Calculated properties

| Formula | Symmetry | Case | Functional | Result |
|---|---|---|---|---|
| ordered Sc0.2Al0.8N | #119 | -2.25% strain along [100], no Poisson relaxation | PET-MAD-S 1.6+D3(BJ) (machine-learned potential) | elastic strain energy 6.881 meV atom⁻¹; stress along the uniaxial loading direction (positive for tension) -9.037 GPa |
| In3Al3NP5 | P3m1 | +1.5% uniaxial strain along [1-100], other dimensions held | r2SCAN | elastic strain energy 2.142 meV atom⁻¹; stress along the uniaxial loading direction (positive for tension) 2.155 GPa |
| potassium barium bismuth oxide KBa2BiO5 | #71 | (010)-plane biaxial strain: -3% | r2SCAN | elastic strain energy 18.98 meV atom⁻¹; mean in-plane stress σ∥ (positive = tensile) -5.537 GPa |
| SrCa4O5 | C2/m | -0.8% biaxial strain in the (001) plane | PBEsol | elastic strain energy 1.350 meV atom⁻¹; mean in-plane stress σ∥ (positive = tensile) -1.931 GPa |
| ordered YSc0.5In0.5N2 | #25 | -3.6% strain along [001], no Poisson relaxation | PBEsol | elastic strain energy 20.32 meV atom⁻¹; stress along the uniaxial loading direction (positive for tension) -14.05 GPa |
| Mg2CdHgZn2Te6 | #3 | (001)-plane biaxial strain: -2.4% | r2SCAN | elastic strain energy 9.506 meV atom⁻¹; mean in-plane stress σ∥ (positive = tensile) -2.238 GPa |
| RbBrF2 | P63/mmc | +2.25% shear strain between [0001] and [1-100] | PBEsol | elastic strain energy -0.039 meV atom⁻¹; shear component of the stress tensor -0.020 GPa |
| ordered Sn0.8Ge0.2Te | #79 | applied [100]–[001] shear of +1.12% | r2SCAN | elastic strain energy -1.452 meV atom⁻¹; shear component of the stress tensor -0.249 GPa |
| ordered Mg0.75Zn0.25O | #156 | (0001)-plane biaxial strain: -0.75% | mBEEF | elastic strain energy 0.863 meV atom⁻¹; mean in-plane stress σ∥ (positive = tensile) -1.675 GPa |
| In2Ga2AsP2Sb | P2 | +2% biaxial strain in the (100) plane | LDA | elastic strain energy 5.905 meV atom⁻¹; mean in-plane stress σ∥ (positive = tensile) 1.848 GPa |
| CaBiAsO6 | #149 | (11-20)-plane biaxial strain: +0.5% | MACE-MPA-0+D3(BJ) (machine-learned potential) | elastic strain energy 0.342 meV atom⁻¹; mean in-plane stress σ∥ (positive = tensile) 0.820 GPa |
| alpha-cristobalite GeO2 | - | (110)-plane biaxial strain: +2% | PET-OMAD-S (machine-learned potential) | elastic strain energy 1.452 meV atom⁻¹; mean in-plane stress σ∥ (positive = tensile) 0.783 GPa |
| double perovskite K2LiAlH6 | - | (001) biaxial strain, ε∥ = +1.6%, ε⊥ = 0 | r²SCAN+D3(BJ)-ATM | elastic strain energy 1.388 meV atom⁻¹; mean in-plane stress σ∥ (positive = tensile) 1.161 GPa |
| L10 NiFe | P4/mmm | +0.5% biaxial strain in the (110) plane | SevenNet-l3i5 (machine-learned potential) | elastic strain energy 0.266 meV atom⁻¹; mean in-plane stress σ∥ (positive = tensile) 0.741 GPa |
| ordered Ga0.5Al0.5P0.25As0.75 | #42 | (001)-plane biaxial strain: -1.5% | PET-OMat-S (machine-learned potential) | elastic strain energy 3.501 meV atom⁻¹; mean in-plane stress σ∥ (positive = tensile) -1.681 GPa |
| CsPSSe2 | #71 | under uniaxial strain of +1.6% in the [100] direction | PBEsol | elastic strain energy 0.651 meV atom⁻¹; stress along the uniaxial loading direction (positive for tension) 0.399 GPa |
| ferroelectric orthorhombic ZrO2 | - | (010)-plane biaxial strain: +1% | PET-OMat-S (machine-learned potential) | elastic strain energy 2.478 meV atom⁻¹; mean in-plane stress σ∥ (positive = tensile) 3.299 GPa |
| ordered Sn0.1Ge0.3Si0.6 | #44 | (100)-plane biaxial strain: -1.5% | BEEF-vdW | elastic strain energy 5.678 meV atom⁻¹; mean in-plane stress σ∥ (positive = tensile) -2.637 GPa |
| ordered Zr2PSe1.5S0.5 | #6 | under uniaxial strain of -1.5% in the [100] direction | rVV10 | elastic strain energy 2.003 meV atom⁻¹; stress along the uniaxial loading direction (positive for tension) -1.925 GPa |
| ordered LiTaSe0.5S1.5 | #156 | +1.5% strain along [1-100], no Poisson relaxation | r2SCAN | elastic strain energy 2.305 meV atom⁻¹; stress along the uniaxial loading direction (positive for tension) 2.979 GPa |
| Ga2TeSe | R3m | +3% biaxial strain in the (0001) plane | LDA | elastic strain energy 13.12 meV atom⁻¹; mean in-plane stress σ∥ (positive = tensile) 2.619 GPa |
| Al3PAs2 | #44 | (001)-plane biaxial strain: +1.5% | GFN1-xTB (tight binding) | elastic strain energy 2.516 meV atom⁻¹; mean in-plane stress σ∥ (positive = tensile) 1.217 GPa |
| SnSb2S2Te2 | #160 | under uniaxial strain of +0.8% in the [1-100] direction | r²SCAN+rVV10 | elastic strain energy 0.309 meV atom⁻¹; stress along the uniaxial loading direction (positive for tension) 0.451 GPa |
| lithium nitride Li3N | #221 | under uniaxial strain of -2% in the [001] direction | PET-MAD-S 1.6 (machine-learned potential) | elastic strain energy 2.158 meV atom⁻¹; stress along the uniaxial loading direction (positive for tension) -2.457 GPa |